Zn2GaTaN4 in Pmn21 by r2SCAN shifted to the HSE06 gap -> real part of the refractive index for E ∥ a at 589 nm 2.44, real part of the refractive index for E ∥ b at 589 nm 2.43, refractive index along the c axis at 589 nm 2.49
Ca2O2Cl3 in C2/m by r2SCAN shifted to the HSE06 gap -> RI at 589 nm (vibration direction 40° from a) 1.61, refractive index n for 589 nm light polarised at 49° to the c axis 1.65, real part of the refractive index for E ∥ b at 589 nm 1.71
Tl3BS3 in P21/m by r2SCAN shifted to the HSE06 gap -> refractive index n for 589 nm light polarised at 28° to the c axis 2.77, RI at 589 nm (vibration direction 35° from a) 3.17, real part of the refractive index for E ∥ b at 589 nm 3.33
Rb2Nb6VCl18 in R-3 by r2SCAN+U shifted to the HSE06 gap -> ordinary refractive index at 589 nm 1.91, refractive index along the c axis at 589 nm 2.01